First-principles data

When the (N(O) + V(In)) complex in ZnGaInO4 (P2/m, No. 10) (Ga and Zn ordered in rows, charge 0, spin 1, on the In site with 6 O at a mean 2.19 Å and the O site with 1 Ga and 3 In at a mean 2.15 Å, about C1 symmetry, nucleus: O with 2 Ga at 1.87 to 2.19 Å and 2 Zn at 1.95 to 1.97 Å, 3.06 Å from the atom with the most spin) is calculated with r²SCAN on HSE06 geometries, the Voronoi atomic spin population ρ is 0.023 electrons.
We ran PBEsol ΔSCF on r²SCAN+rVV10 geometries on an N atom (bonded to 2 C and Si, and to Ta of the surface) of intact adsorbed SiMe3(NMe2) on clean (100) facet of the cubic polymorph of TaN (distorted structure) (coverage = 0.65/nm2) (remark: its lab check passed, but had no case like this; the thin slab distorts; the surface is metastable, as it has a lower form; the slab is probably too thin, so it may be 0.4 eV off; at best metastable, as a reacted form is lower; the hole is probably overscreened in this small cell) and found that its N 1s core-electron binding energy (CEBE) from EF on a scale anchored to one measured line is 400.71 eV and its N 1s relative binding energy (substrate line set to zero) is 2.07 eV.
When a pair of neutral Ru and Cs atoms in vacuum (lowest-energy state found, μ > 0 for Cs(δ+) polarity) is calculated with scalar-relativistic r²SCAN, the dipole moment function μ(R) at R = 0.35 Å is -4.51 D, the dipole moment function μ(R) at R = 0.4 Å is -4.33 D, the dipole moment function μ(R) at R = 0.45 Å is -4.43 D, the dipole moment function μ(R) at R = 0.5 Å is -3.62 D, the dipole moment function μ(R) at R = 0.6 Å is 2.89 D and the dipole moment function μ(R) at R = 0.7 Å is 0.86 D.
We ran a mean-field microkinetic model on r²SCAN+rVV10//rev-vdW-DF2 (worse than guessing on published processes) on thermal ALD of WSi2 on Si-terminated tetragonal WSi2(112) from W(C6H6)2, then SiH2I2 (doses: 10 Pa for 2 s then 100 Pa for 10 s, with 5 s purges) (remark: this model missed its lab check; the model has no sink for the precursor's carbon, so any that stays limits growth; some by-products' volatility is assumed; saturation is unsure, as dense layers rebuild the surface; no growth of WSi2, with solid SiC favoured; that may be false, as this functional puts deposition too far uphill; the lack of growth may be false, as a ligand can't leave in the model) and found that its net Si growth per cycle at 100 °C is 0.00 atoms/nm², its net W growth per cycle at 100 °C is 0.00 atoms/nm², its net Si growth per cycle at 200 °C is 0.00 atoms/nm² and its net W growth per cycle at 200 °C is 0.00 atoms/nm².
We ran HSE06 on r²SCAN+rVV10 geometries on a c-HfO2 (100) slab in vacuum (Fm-3m, 2 cation layers) (both faces clean, not allowed to lower its symmetry) (remark: not checked against measurements; keeps its phase only while its symmetry is held) and found that its specific surface energy (mean of both faces) is 2.94 J/m2, its excess energy over the monoclinic bulk crystal (space group P21/c) is 2571.6 meV per cation and its absolute vacuum-level difference between the two surfaces is 0.00 eV.
We ran ωB97M-V//r²SCAN+rVV10 on Hf(NEtMe)4 adsorbed on hydroxylated monoclinic ZrO2(-111), with 4.5 bridging OH per nm² (adsorbed as the whole molecule, 0.75 per square nanometre) (remark: not checked against measurements; at best metastable, as a reacted form is lower in r2SCAN+rVV10; a bond of the surface opens) and found that its energy of adsorption, negative when adsorption is favorable is -2.45 eV.
We ran rev-vdW-DF2 on CH3N(CH3)CHCH(CH3)O adsorbed on Ni/Si-terminated NiSi(111) (remark: this method missed its lab check) and found that its formation energy referenced to gas-phase CH4, H2O, NH3 and H2 is 2.69 eV.
We ran r²SCAN on r²SCAN+rVV10 geometries on intact adsorbed Zr(NMe2)4 on Ru(0001), with a quarter layer of O in hcp hollows (2×2) (coverage 0.99 per nm²) and found that its work function (WF) of the surface with the adsorbed species is 3.85 eV.